DFT results

Task: estimate the r2SCAN+rVV10 result for vanadium tungsten chromium nitride (VWCrN3) (P3m1, no. 156).
Answer: calculated energy gap 0.00 eV

Task: estimate the MACE-MPA-0 (machine-learned potential) result for Ag3Na5O4 (I4/mmm).
Answer: lowest zone-centre optic mode frequency (negative when imaginary) 28.23 cm-1

Q: What does GW (G0W0@PBE) give for cubic cadmium telluride (F-43m, no. 216) (+3% biaxial strain in (111), no Poisson relaxation)?
A: The calculated lowest direct bandgap is 1.097 eV.
As measured, unstrained CdTe (F-43m) has a band gap of 1.47 eV (direct).

Task: estimate the RPBE result for MoSiC2 (P3m1, no. 156) (under 16 GPa pressure).
Answer: DOS near E_F (about ±0.2 eV) 0.403 states/eV per atom

Q: What does vdW-DF2 give for the Li-Au compound Li3Au (Fm-3m, no. 225)?
A: The DOS near E_F (about ±0.2 eV) is 0.334 states/eV per atom, the avg. Fermi velocity v_F is 7.268 10⁵ m/s, the modulus of rigidity (Hill average) is 12.97 GPa, the E_Hill is 34.85 GPa, the stiffness matrix element C11 is 42.36 GPa and the stiffness matrix element C12 is 34.36 GPa.

Q: What does PBE+U give for silver cobalt gallium fluoride (Ag2CoGaF7) (Imma, no. 74)?
A: The magnetic moment per atom is 0.00 μB/atom.

Task: estimate the SCAN result for rock-salt HfN (Fm-3m) (+3% biaxial strain in the (001) plane).
Answer: DOS near E_F (about ±0.2 eV) 0.298 states/eV per atom, avg. Fermi velocity v_F 10.89 10⁵ m/s, ΔE vs. the undeformed cell 40.88 meV/atom and mean in-plane stress σ_∥ (positive = tensile) 17.40 GPa

Q: What does RPBE give for WMoO5 (I4mm)?
A: The DOS near E_F (about ±0.2 eV) is 0.394 states/eV per atom.